Computed values

single-layer WS$_{2}$ covered by Ga$_{0.7}$La$_{0.3}$O$_{1.5}$ by dielectric-dependent PBE0 (remark: a learned potential made the glass; this method failed its lab check) => theoretical E$_{g}$,ins 5.065 eV
orthorhombic SrZrO$_{3}$ (010) covered by Pb$_{2}$ZrTiO$_{6}$ (110) [perovskite (100)] by r²SCAN+rVV10 with HSE06 band edges => valence band step from SrZrO$_{3}$ to Pb$_{2}$ZrTiO$_{6}$ 1.02 eV
amorphous-SiO$_{2}$/mostly crystalline HfO$_{2}$ interface with an oxide layer of Li and Nb in a 50:50 ratio by r2SCAN meta-GGA (remark: a learned potential made the glass) => Vth change -0.575 V, increase in stack thickness 2.136 Å, per-cation energy referenced to the corresponding crystalline oxide -0.402 eV
Ga(010) on AlF3(11−20) (rhombohedral trifluoride structure) by r²SCAN+rVV10 (remark: this method failed a lab check: a work of adhesion's change between two substrates) => interfacial work of separation 0.35 J m-2, work of adhesion W$_{ad}$ (at most 2γ_metal) 0.35 J m-2, contact angle (CA) 138 deg
Re(0001) on Zr-ended CaZrO3(010) (orthorhombic perovskite structure) by r²SCAN+rVV10 (remark: this method failed a lab check: a work of adhesion's change between two substrates) => interfacial work of separation 1.83 J m-2, work of adhesion W$_{ad}$ (at most 2γ_metal) 1.83 J m-2, contact angle (CA) 115 deg
InAs covered by ZrO$_{2}$ by dielectric-dependent PBE0 (remark: a learned potential made the glass; this method failed its lab check) => theoretical E$_{g}$,ins 5.448 eV
MgSiN$_{2}$ (010) covered by Nb$_{3}$Te$_{4}$ (10$\bar{1}$0) by r²SCAN+rVV10 => shortest nearest-neighbour distance across the interface 2.05 Å, interface dipole potential -0.17 eV
AlAs (110) covered by GaP (110) by HSE06 hybrid DFT => valence band step from AlAs to GaP -0.07 eV